Computed values

| Compound | Space group | Case | observed | Method | Remark | Result |
|---|---|---|---|---|---|---|
| Rb2ScInI2Br4 | P-1 | - | - | DFT-PBEsol | - | longitudinal speed of sound in a polycrystal 2.302 km/s; transverse speed of sound in a polycrystal 1.077 km/s; elastic Debye temperature 107.5 K |
| rhombohedral Al4C3 | R-3m | - | band gap = 3.0 eV (approximate value) | SCAN+rVV10 | - | computed band gap 1.6 eV |
| MgZrCuZn | F-43m | - | - | DFT-PBEsol | - | bulk modulus 102 GPa |
| Sr2Al2Si2P3N3 | P1 | - | - | vdW-DF2 | - | volume 18 Å³ per atom |
| TaFeNiGa | I-4m2 | - | - | HISS | - | magnetic moment 0.5 μB per atom |
| Sc4SiSe3 | I4/mmm | uniaxial strain ε = -1% along [100] | - | hybrid DFT (HSE06) | - | volume 20 Å³ per atom |
| Ca2Co3Au | R-3m | -2% (10-10) biaxial strain | - | DFT (LDA) | - | magnetic moment 0.6 μB per atom |
| Ti2SiGe | P2/m | - | - | DFT (r2SCAN) | - | volume 15 Å³ per atom |
| GaAl3As2PSb | Pm | -0.5% biaxial strain in the (001) plane | - | hybrid DFT (HSE06) | - | volume 24 Å³ per atom |
| InAl2P2Sb | I-4m2 | - | - | DFT (LDA) | - | volume 24 Å³ per atom |
| TiZnIn2 | P4/mmm | - | - | WC | doubtful | mean Fermi velocity 5.666 10⁵ m/s |
| ZnHgTe2 | P3m1 | - | - | DFT (r2SCAN) | - | density 6.778 g/cm³; mean distance to the nearest neighbour 2.704 Å; lattice constant a 4.467 Å; lattice constant c 7.390 Å; mean distance from the Zn site to its 4 nearest neighbours 2.689 Å |